Computed values

Ba2BiSbO6 in Cm (2 + 2 superlattice) was studied in MVS, where its hole mass (harmonic mean over directions) equals 1.015 m_e. GeSSe in C2/m, #12 was studied in r2SCAN+D3(BJ), where its hole mass (harmonic mean over directions) equals 1.494 m_e. Within DFT (PBEsol), InGaP2 in Cmmm (1 + 1 superlattice) is found to have a hole mass (harmonic mean over directions) of 0.202 m_e. Within rev-vdW-DF2, Al2SeSBrCl in Pm, #6 (superlattice with 2/2 periodicity) (remark: doubtful: two programs disagree under rev-vdW-DF2) is found to have a hole mass (harmonic mean over directions) of 1.127 m_e. Within MS1, PNBrCl in Cm, #8 (superlattice with 1/1 periodicity) (remark: doubtful) is found to have a hole mass (harmonic mean over directions) of 2.841 m_e. Within r2SCAN meta-GGA, Ca2Sn4Se3S3 in P2/m (1 + 1 superlattice) is found to have a hole mass (harmonic mean over directions) of 0.185 m_e. Within rSCAN, WMoBa2O8 in I-4, #82 (superlattice with 1/1 periodicity) (remark: doubtful) is found to have a hole mass (harmonic mean over directions) of 3.138 m_e. InHg2LiSe2S2 in P-4, #81 (superlattice with 2/2 periodicity) was studied in rSCAN, where its hole mass (harmonic mean over directions) equals 0.335 m_e. SrCaAg2P2 in P-3m1 was studied in TASK, where its hole mass (harmonic mean over directions) equals 0.147 m_e. Within WC, BiNbO4 in Cmc21 is found to have a hole mass (harmonic mean over directions) of 1.397 m_e. Within DFT (PBEsol), CsSbTe2 in R3m, #160 (remark: doubtful) is found to have a hole mass (harmonic mean over directions) of 1.367 m_e. Cd3MgS4 in R3m was studied in DFT (PBEsol), where its hole mass (harmonic mean over directions) equals 0.377 m_e. ZnGePSb in Cc, #9 was studied in DFT (PBEsol), where its hole mass (harmonic mean over directions) equals 0.095 m_e. ScAgS2 in I-42d, #122 was studied in HLE17, where its hole mass (harmonic mean over directions) equals 1.646 m_e. CdZnC2N4 in R-3m, #166 (superlattice with 1/1 periodicity) was studied in BEEF-vdW (remark: doubtful), where its hole mass (harmonic mean over directions) equals 0.778 m_e. AlScTe3 in Imm2, #44 (superlattice with 1/1 periodicity) was studied in MS1 (remark: doubtful), where its hole mass (harmonic mean over directions) equals 4.776 m_e.